First-principles data

Task: estimate the r²SCAN+rVV10 result for tetragonal SrIn4 (I4/mmm).
Answer: E_form -0.41 eV per atom

Task: estimate the PET-OMat-S (machine-learned potential) result for orthorhombic Sc2Ti2SiGe (Imma).
Answer: polycrystalline transverse sound velocity 3.471 km/s and elastic Debye temperature θ_D 435.5 K

Q: What does vdW-DF give for hexagonal Sb2Te (P-3m1) ([1-100] axis strained uniaxially by -1.6%)?
A: The V/N is 37.0 Å³ per atom.

Task: estimate the HSE06 result for TiMo2Zr6N3 (C2/m).
Answer: V/N 16.6 Å³ per atom

Task: estimate the PBEsol result for tetragonal Pb3Sn2SeTe4 (I4mm) ([100] axis strained uniaxially by -1.2%).
Answer: V/N 31.4 Å³ per atom

Task: estimate the PET-OMat-S (machine-learned potential) result for MgCd5Se2Te4 (P3m1).
Answer: bulk modulus B_0 37 GPa

Task: estimate the PBEsol result for tetragonal SrAgO2 (P4/mmm).
Answer: cell length a 4.167 Å, c-axis length 3.342 Å, theoretical density 6.510 g/cm3 and mean nearest-neighbour (NN) spacing 2.230 Å

Task: estimate the r²SCAN result for triclinic Ti2Ta2Cr (P-1).
Answer: V/N 16.2 Å³ per atom

Task: estimate the PBEsol result for Y2ZrN3 (P-3m1) (at 12 GPa) (remark: without LO-TO splitting).
Answer: highest phonon wavenumber at q = 0 (without LO–TO splitting) 546 1/cm

Q: What does r²SCAN give for Hf4PdHg (P4/mmm) (remark: doubtful)?
A: The c-axis length is 11.52 Å.

Task: estimate the WC result for Mo2Ru3Ag2Rh (Amm2).
Answer: DOS within ~0.2 eV of E_F 0.732 states/eV per atom

Q: What does HSEsol give for Mg4Rh3Ni (R-3m)?
A: The DOS within ~0.2 eV of E_F is 0.351 states/eV per atom.

Task: estimate the r²SCAN result for orthorhombic CaCu2C2 (Fddd).
Answer: E_form 0.57 eV per atom

Q: What does vdW-DF2 give for cubic Ti2PdAg (Fm-3m)?
A: The V/N is 18.0 Å³ per atom.

Task: estimate the r²SCAN result for orthorhombic La2PdIrAl4 (Amm2).
Answer: E_form -0.83 eV per atom

Q: What does HISS give for TaNi5 (P-62m)?
A: The DOS within ~0.2 eV of E_F is 0.486 states/eV per atom.

Task: estimate the PET-OMat-S (machine-learned potential) result for rhombohedral BaGa (R-3m) ([11-20] axis strained uniaxially by +1.5%) (remark: without LO-TO splitting).
Answer: highest phonon wavenumber at q = 0 (without LO–TO splitting) 191 1/cm

Q: What does rVV10 give for trigonal InGa7Se6S2 (P3m1) (at a pressure of 2 GPa)?
A: The softest optical mode frequency at q = 0 (negative if unstable) is 17.26 1/cm.

Task: estimate the PBEsol result for In2PbBr2I2 (C2/m).
Answer: average nearest-neighbor distance at the 6-coordinate Pb site 3.078 Å

Q: What does r²SCAN+D3(BJ)-ATM give for monoclinic Al4TeS3 (Cm)?
A: The static ε_r is 7.4.

Task: estimate the PET-OMat-S (machine-learned potential) result for delafossite AgInO2 (R-3m) (+1.2% uniaxial strain along [1-100]).
Answer: softest optical mode frequency at q = 0 (negative if unstable) 78.63 1/cm

Q: What does r²SCAN+rVV10 give for Ni2PdGe (P4/mmm)?
A: The E_form is -0.24 eV per atom.

Task: estimate the SCAN+rVV10 result for tetragonal Hf5NbPd2 (I4/mmm).
Answer: DOS within ~0.4 eV of E_F 0.840 states/eV per atom

Task: estimate the r²SCAN result for tetragonal Y3Ru2In (P4/mmm).
Answer: V/N 21.9 Å³ per atom